Within r²SCAN shifted to the HSE06 gap, Ca2MgAsP (space group Cmc21, orthorhombic) is found to have a na(589 nm) of 3.07, a b-axis refractive index at 589 nm of 3.07 and a refractive index at 589 nm for light polarized along c of 3.04.